{"formula": "Ba2SrAu3", "sg": "P-3m1", "xc": "r²SCAN", "reflection dip wavelength λ_dip [nm]": 440, "reflectance at the dip minimum [%]": 13}
{"formula": "NaBaYBr6", "sg": "P-31c, trigonal", "xc": "r2SCAN+rVV10", "V/N [Å3/atom]": 35.4}
{"formula": "La3Cu2Ge4", "sg": "C2/m, monoclinic", "xc": "r²SCAN", "stiffness coefficient c44 [GPa]": 60.7, "stiffness coefficient c55 [GPa]": 51.9, "stiffness coefficient c66 [GPa]": 58.8, "stiffness coefficient c15 [GPa]": -11.5, "stiffness coefficient c25 [GPa]": 1.0, "stiffness coefficient c35 [GPa]": -13.3}
{"formula": "Au3Sn2Bi3", "sg": "Cmcm", "xc": "r2SCAN+rVV10", "Vzz at the Sn nucleus [×10²¹ V/m²]": -9.06, "EFG asymmetry parameter η at the Sn site": 0.70}
{"formula": "Y3RuIr2", "sg": "P-3m1, trigonal", "xc": "r²SCAN", "spectral reflectance R(λ) at 450 nm [%]": 33, "spectral reflectance R(λ) at 550 nm [%]": 43, "spectral reflectance R(λ) at 633 nm [%]": 60, "spectral reflectance R(λ) at 650 nm [%]": 62}
{"formula": "Tl4YNp3S8", "sg": "R-3m", "xc": "r2SCAN+rVV10", "average Bader volume of Tl [Å^3]": 30.1, "average Bader volume of Y [Å^3]": 14.7, "average Bader volume of Np [Å^3]": 20.9, "average Bader volume of S [Å^3]": 28.8}
{"formula": "Rb2AcNpSe4", "sg": "P2/m, monoclinic", "xc": "r2SCAN+rVV10", "m*_DOS (electrons) [m_0]": 0.46, "conduction-band effective DOS at room temperature [per cm³]": 7.8e+18, "E(next same-spin CB) − E(lowest CB) [eV]": 0.09, "spin splitting between the conduction band edges [eV]": 0.28, "hole eff. mass [m_0]": 0.84, "mh* (DOS) [m_0]": 1.1}
{"formula": "Pd3In2P", "sg": "Cmcm", "xc": "r²SCAN", "V/N [Å3/atom]": 17.9}